According to DFT (PBEsol), TlSO2F in P21/m (remark: doubtful) has an electron effective mass of 1.66 m_e. At the r2SCAN meta-GGA level, the (100) facet of Hg2SeTe in Pmn21 (film thickness 9.0 Å) shows an electron affinity of 4.4 eV.